Computed values

Ga8S8Te3Se [#25]
functional: PET-OMat-S (machine-learned potential)
heat of formation: -0.6 eV per atom